Computed values

Crystal	Symmetry	System	Functional	Remark	Surface energy σ [J/m2]
Cu2 S2 Se1 Si1(010) surface	#44	22.0 Å film	PET-MAD-S 1.6 (machine-learned potential)	-	0.34
MgAg2Zn	Fm-3m	(110) surface, 11.3 Å film	BLYP	doubtful: it includes the strain energy of another functional's geometry	0.41